DFT results

Task: estimate the MGGAC result for K<sub>2</sub>TiTeO<sub>6</sub> (Fm-3m, #225) (lattice fixed to that of K<sub>2</sub>HfTeO<sub>6</sub>).
Answer: calculated lowest direct bandgap 1.732 eV

Task: estimate the PBEsol result for CaBiO<sub>2</sub>I (Cmcm, #63).
Answer: E<sub>form</sub> -1.9 eV/atom

Q: What does HSE06 give for LiGaSeS (I2<sub>1</sub>2<sub>1</sub>2<sub>1</sub>, #24)?
A: The E<sub>form</sub> is -1.1 eV/atom.

Task: estimate the PET-OMat-S (machine-learned potential) result for In<sub>4</sub>GaAs<sub>3</sub>Sb<sub>2</sub> (R3m, #160) (pressurized to 3 GPa).
Answer: lowest ω<sub>opt</sub>(Γ) (< 0 if imaginary) 23.98 1/cm

Task: estimate the optB86b-vdW result for HfTiZr<sub>2</sub>N (Pmmm, #47) (remark: doubtful: it includes the strain energy of another functional's geometry).
Answer: mixing enthalpy with respect to P4/mmm Hf<sub>2</sub>Zr<sub>2</sub>N and P4/mmm Ti<sub>2</sub>Zr<sub>2</sub>N -2.522 meV/atom

Q: What does PBEsol give for Y<sub>2</sub>ZnGe<sub>3</sub> (P-6m2, #187)?
A: The (ρλ)_avg over directions is 24.13 10⁻¹⁶ Ω m², the ab-plane ρ × λ is 20.11 10⁻¹⁶ Ω m², the ρλ along the c-axis is 40.15 10⁻¹⁶ Ω m², the ν<sub>VRH</sub> is 0.252, the polycrystalline longitudinal sound velocity is 4.776 km s⁻¹ and the aggregate shear-wave velocity V<sub>S</sub> is 2.748 km s⁻¹.

Q: What does r2SCAN give for InAl<sub>4</sub>Sb<sub>5</sub> (I-4m2, #119)?
A: The ε(0) is 12.

Task: estimate the HSE06 result for ZrMoSi (Fmmm, #69).
Answer: mean atomic volume 16 Å³/atom